DFT results

| compound | functional | minimum bond length from adsorbed-species molybdenum to surface silicon [Å] | shortest adsorbate-surface Mo-Mo bond length [Å] | d(Mo–O) in the adsorbate [Å] | d(O–H) in the adsorbate [Å] |
|---|---|---|---|---|---|
| Mo(OH) adsorbed on the Si-terminated (10$\bar{1}$1) surface of hexagonal MoSi$_{2}$ | rev-vdW-DF2 | 2.34 | 2.65 | 1.89 | 0.97 |